Simulation summary

We ran DFT-PBE on C substituting for N in HfZrN2 (P-6m2) (1 in 18) and found that its electronic density of states near the Fermi level (within about 0.4 eV) is 0.255 states/eV per atom. We ran revTPSS on the point defect Co_Ni in pyrite-type NiS2 (1 of 8 replaced) and found that its electronic density of states near the Fermi level (within about 0.4 eV) is 0.722 states/eV per atom. When a neutral Co vacancy in CoNi (R-3m) (32-atom cell) is calculated with DFT-r2SCAN, the electronic density of states near the Fermi level (within about 0.4 eV) is 1.014 states/eV per atom, the spin polarization ratio near the Fermi energy is -75.12 %, the total spin moment per cell is 39.06 μB and the maximum atom-resolved spin moment is 1.955 μB. We ran DFT-PBEsol on the point defect Zr_P^{0} (6-fold site) in ZrP2 (Pnma, No. 62) (supercell size: 24 atoms) and found that its electronic density of states near the Fermi level (within about 0.4 eV) is 0.329 states/eV per atom.